Simulation summary

Q: What does r2SCAN give for CdZnSe2 (space group P3m1)?
A: The transverse acoustic velocity v$_{T}$ in polycrystalline form is 1.933 km/s and the θ$_{D}$ from elastic constants is 219.3 K.

Task: estimate the PBEsol result for GeScBiTe4 (space group Cmme).
Answer: transverse acoustic velocity v$_{T}$ in polycrystalline form 1.971 km/s and θ$_{D}$ from elastic constants 208.9 K